DFT results

1. CHCCH_ads on copper (111): rev-vdW-DF2 shortest bond from adsorbate C to surface Cu 1.99 Å, C-H bond length within the adsorbate 1.09 Å, C-C bond length within the adsorbate 1.34 Å